Simulation summary

bare CoSi2(111), ending in a Si-Co-Si trilayer, surface Si atom (bonded to 3 Co and 2 Si, and to N and Sn of the adsorbate; 0.1 Å above the adsorbate-free surface's top heavy atom) beside reacted Sn(NMe2)4 (split into C6H18N3Sn (on Co and Si) and C2H6N (on Si)), coverage 0.91 per nm²
functional: r²SCAN+rVV10
remark: other products may be lower
shortest bond length Si-Co: 2.22 Å
longest bond length Si-Co: 2.33 Å
shortest bond length Si-Si: 2.53 Å
longest bond length Si-Si: 2.54 Å
bond length Si-N (to the adsorbate): 1.92 Å
bond length Si-Sn (to the adsorbate): 2.80 Å